Computed values

## ScIr2AgB2 (#65)
PBEsol results
remark: without LO-TO splitting
highest optical phonon frequency at Γ: 668 cm⁻¹